DFT results

With TASK, we obtain for WC-type NbN [P-6m2] (+1.5% shear strain between [0001] and [11-20]) a density of states within about 0.2 eV of the Fermi level of 0.076 states/eV per atom.
Calculations on PtLi [Pmmn] (on the lattice of PtPd) with r²SCAN yield a density of states within about 0.2 eV of the Fermi level of 0.588 states/eV per atom and a mean Fermi velocity of 4.178 10⁵ m/s.
Calculations on Fe5CoNi [R3m, No. 160] with TM yield a density of states within about 0.2 eV of the Fermi level of 1.244 states/eV per atom, a spin polarisation near the Fermi level of -0.97 % and a largest spin moment on one atom of 1.621 μB.
With GGA-PBEsol, we obtain for Mn5Ir4 [I4/mmm, No. 139] (P = 12 GPa) (remark: not the ground state) a density of states within about 0.2 eV of the Fermi level of 1.216 states/eV per atom, a spin polarisation near the Fermi level of 4.22 % and a largest spin moment on one atom of 1.750 μB.
With AM05, we obtain for rock-salt LaP [Fm-3m, No. 225] a density of states within about 0.2 eV of the Fermi level of 0.126 states/eV per atom.
Calculations on NbAg2 [P6/mmm] (+1.12% shear strain between [0001] and [1-100]) with SCAN yield a density of states within about 0.2 eV of the Fermi level of 0.274 states/eV per atom and a mean Fermi velocity of 5.384 10⁵ m/s.
With WC, we obtain for SrMgNi4Sn2 [R-3m, No. 166] (with the lattice vectors of SrMgPd4Sn2) (remark: doubtful: a control may not isolate what it is meant to, or may not be quite as described) a density of states within about 0.2 eV of the Fermi level of 0.653 states/eV per atom.
With LDA (VWN), we obtain for Ru2PtNiAl4 [P4mm, No. 99] a density of states within about 0.2 eV of the Fermi level of 0.429 states/eV per atom.
Calculations on NiPd3 [Cmmm, No. 65] (with the lattice vectors of PtPd3) with PBEsol+SOC yield a density of states within about 0.2 eV of the Fermi level of 1.810 states/eV per atom, a largest spin moment on one atom of 0.915 μB and a largest orbital moment on one atom, in size of 0.106 μB.
With r²SCAN, we obtain for KBaTa2O6 [Fm-3m, No. 225] a density of states within about 0.2 eV of the Fermi level of 0.168 states/eV per atom, a shear modulus (Hill average) of 118.1 GPa, a Young's modulus (Hill average) of 296.9 GPa, an elastic constant C11 of 409.2 GPa, an elastic constant C12 of 100.6 GPa and an elastic constant C44 of 98.67 GPa.
Calculations on Ir2Rh3Ag [P3m1, No. 156] (with the lattice vectors of Ir2Co3Ag) with PBEsol+SOC yield a density of states within about 0.2 eV of the Fermi level of 1.038 states/eV per atom.
With r²SCAN+rVV10, we obtain for Hf2Ni2SiGe3 [Amm2, No. 38] a density of states within about 0.2 eV of the Fermi level of 0.271 states/eV per atom.
Calculations on CaPtGa6 [P4/mmm, No. 123] (+1% (001) biaxial strain) with GGA-PBEsol yield a density of states within about 0.2 eV of the Fermi level of 0.278 states/eV per atom, an energy relative to the unstrained cell of 0.765 meV/atom and a mean in-plane stress, positive in tension of 0.876 GPa.
Calculations on V3Ta5 [P4/mmm, No. 123] (-1% (001) biaxial strain) with GGA-PBEsol yield a density of states within about 0.2 eV of the Fermi level of 1.551 states/eV per atom and a mean in-plane stress, positive in tension of -3.023 GPa.
Calculations on Ag3Sn [P63/mmc, No. 194] with DFT-LDA yield a density of states within about 0.2 eV of the Fermi level of 0.277 states/eV per atom.
Calculations on WMoP2Sb2 [Cm, No. 8] (+2.4% (001) biaxial strain) with DFT-LDA yield a density of states within about 0.2 eV of the Fermi level of 0.267 states/eV per atom.
Calculations on TiMoReSe6 [P3m1, No. 156] with rVV10 yield a density of states within about 0.2 eV of the Fermi level of 0.495 states/eV per atom and a largest spin moment on one atom of 0.269 μB.
Calculations on SrPdAuAsSb [P4/nmm, No. 129] with MS-B86bl yield a density of states within about 0.2 eV of the Fermi level of 0.330 states/eV per atom.
Calculations on NiFe [Pm-3m, No. 221] with mBEEF yield a density of states within about 0.2 eV of the Fermi level of 1.157 states/eV per atom, a spin polarisation near the Fermi level of -73.72 % and a largest spin moment on one atom of 3.070 μB. When Fe0.5Ni0.5 (alloy, Fm-3m) is measured, the ordered moment is 2.6 μB (for Fe, neutron diffraction and magnetometry).
With GGA-PBEsol, we obtain for CoNiGeSi3 [R3m] a density of states within about 0.2 eV of the Fermi level of 0.202 states/eV per atom, a shear modulus (Hill average) of 66.08 GPa, a Young's modulus (Hill average) of 174.2 GPa, an elastic constant C11 of 262.4 GPa, an elastic constant C12 of 116.2 GPa and an elastic constant C13 of 105.5 GPa.
Calculations on Ge2Si [P63/mmc, No. 194] with r²SCAN yield a density of states within about 0.2 eV of the Fermi level of 0.406 states/eV per atom.
Calculations on MoBr3 [Pm-3m] with GGA-PBEsol (remark: not the ground state; doubtful) yield a density of states within about 0.2 eV of the Fermi level of 1.084 states/eV per atom, a mean Fermi velocity of 2.622 10⁵ m/s and a largest spin moment on one atom of 1.964 μB.
Calculations on Ru2NiAl [Fm-3m, No. 225] (+0.5% (001) biaxial strain) with revTPSS yield a density of states within about 0.2 eV of the Fermi level of 1.134 states/eV per atom and a mean Fermi velocity of 2.714 10⁵ m/s.
With MS-PBEl, we obtain for ScRuZn5 [P4/mmm, No. 123] (-1.2% (001) biaxial strain) a density of states within about 0.2 eV of the Fermi level of 0.564 states/eV per atom.